Computed values

According to r2SCAN+rVV10, VNiRb2S4 (space group Fddd) has a magnetization M of 0.00 μB per atom.
According to DD-RSH-CAM, LiBF4 (lithium tetrafluoroborate) (space group I4_1/amd) has a calculated band gap E_g of 16.67 eV.
At the PBE level, Zn11Sm3 (space group Immm) shows a shear modulus of elasticity of 35.9 GPa and a Young's modulus E of 92 GPa.
At the r2SCAN+U level, HgGa2CrCl8 (space group P-4) shows a maximum atomic magnetic moment μ_max of 3.37 μB, a spontaneous magnetization of 0.00 T and an E(lowest non-FM order) − E(FM) of -65 meV per magnetic atom.